DFT results

Crystal & Symmetry & System & Theory & Remark & Total energy minus that of the P$\bar{3}$m1 configuration in which 50% of pairs are unlike [meV/atom] \\
\hline
trigonal FeMo$_2$ & P$\bar{3}$m1, trigonal & P$\bar{3}$m1 ordering, 42% unlike pairs & r2SCAN+rVV10 & doubtful: it includes the strain energy of another functional's geometry & 9.536 \\